{"formula": "Rh-Pd compound RhPd4", "sg": "R-3m, #166", "case": "(10-11) slab, thickness t = 7.1 Å", "xc": "PET-OMat-S (machine-learned potential)", "surface energy [J/m2]": 1.58}
{"formula": "Mg-Y-Au-Cu compound MgYAuCu", "sg": "F-43m, #216", "case": "(110) slab, thickness t = 4.7 Å", "xc": "r2SCAN", "surface energy [J/m2]": 1.07}